First-principles data

ZnMgSeTe (space group R3m, #160), neutral Se-on-Te antisite defect (Se$_\text{Te}$), 28-atom cell, from the pure elements
functional: DFT (PBEsol)
E$_{form}$: -0.91 eV

FeMn$_{5}$Ge$_{3}$ (space group P6$_{3}$/mcm, #193), neutral Ge vacancy (V$_\text{Ge}$), 36-atom cell, from the pure elements
functional: r2SCAN meta-GGA
E$_{form}$: 0.70 eV

CaSn3Se4 (space group Cmmm), neutral Sn vacancy (site 2 of 2), 32-atom cell, from the pure elements
functional: PET-MAD-S 1.6 (machine-learned potential)
E$_{form}$: 0.61 eV

BaCu2Al3 (space group P6/mmm), neutral Al interstitial, 36-atom cell, from the pure elements
functional: r²SCAN+rVV10
remark: doubtful: a label or description may not fit the structure that was computed
E$_{form}$: 1.72 eV